DFT results

ordered Hf₀.₅Zr₀.₅O₂ (Pc), Ta_Hf defect, polar orthorhombic phase, Hf and Zr in alternate (001) planes, charge 0, spin 1/2, about C1 symmetry, nucleus: Zr with 7 O at 2.04 to 2.26 Å, 3.92 Å from the atom with the most spin / DD-PBE0 on HSE06 geometries / spin-up minus spin-down electron count in the atom's Voronoi cell 0.010 electrons
monoclinic HfO2, technetium substitutional on hafnium, charge -1, spin 1, about C1 symmetry, nucleus: Hf with 7 O at 2.04 to 2.25 Å, 3.39 Å from the atom with the most spin / PBEsol on HSE06 geometries / spin-up minus spin-down electron count in the atom's Voronoi cell 0.002 electrons
rutile SnO₂, Ni_Sn defect, charge -1, spin 3/2, about D2h symmetry, nucleus: Sn with 6 O at 2.03 to 2.09 Å, 3.68 Å from the atom with the most spin, mean of 4 alike / DD-PBE0 on HSE06 geometries (remark: the ground state is unsure) / spin-up minus spin-down electron count in the atom's Voronoi cell 0.002 electrons
diamond cubic Si (Fd3̄m), (S_Si–Ga_Si) defect complex, charge 0, spin 1/2, about C3v symmetry, nucleus: Si with 4 Si at 2.36 Å, 4.5 Å from the atom with the most spin, mean of 3 alike / r²SCAN on HSE06 geometries (remark: probably depends on the cell's size) / spin-up minus spin-down electron count in the atom's Voronoi cell 0.001 electrons
zinc-blende GaAs, Ag_Ga defect, charge -1, spin 1/2, about C1 symmetry, nucleus: As with 3 Ga at 2.42 to 2.44 Å and 1 Ag at 2.55 Å, with the most spin / DD-PBE0 on HSE06 geometries (remark: sensitive to the k-mesh) / spin-up minus spin-down electron count in the atom's Voronoi cell 0.241 electrons
4H-SiC (P63mc), Be on C's site, 4H polytype, charge +1, spin 3/2, on the quasi-cubic site of C, about C3v symmetry, nucleus: C with 4 Si at 1.85 to 1.90 Å, 3.09 Å from the atom with the most spin, mean of 3 alike / r²SCAN on HSE06 geometries (remark: this charge is never the stable one) / spin-up minus spin-down electron count in the atom's Voronoi cell 0.066 electrons
alpha-quartz SiO2 (P3221), Al on Si's site next to Sn on Si's site, charge 0, spin 1/2, about C1 symmetry, nucleus: Si with 4 O at 1.61 to 1.62 Å, 3.68 Å from the atom with the most spin / r²SCAN on HSE06 geometries (remark: HSE06, which gave the structure, may spread the hole too far) / spin-up minus spin-down electron count in the atom's Voronoi cell -0.002 electrons
monoclinic Ga₂O₃, Re_Ga defect, charge +1, spin 3/2, on the Ga site with 6 O at a mean 2.00 Å, about Cs symmetry, nucleus: Re with 6 O at 2.00 to 2.06 Å, part of the defect and with the most spin / HSE06 / spin-up minus spin-down electron count in the atom's Voronoi cell 2.314 electrons / s-orbital spin population in the atom's PAW sphere 0.026 electrons / Np↑ − Np↓ in the atom's PAW sphere 0.021 electrons / d-orbital spin population in the atom's PAW sphere 2.371 electrons